Calculated properties

rhombohedral CmSb5O12 [#166] / r²SCAN shifted to the HSE06 gap / energy at which direct absorption first reaches 1 per micrometre: 4.88 eV / calculated absorption onset relative to the band gap: 0.23 eV / energy at which direct absorption first reaches 10 per micrometre: 5.05 eV / linear absorption coefficient (direct transitions, 589 nm): 0.00 per μm / ideal PCE at 0.5 μm absorber thickness (direct transitions only): 0.0 %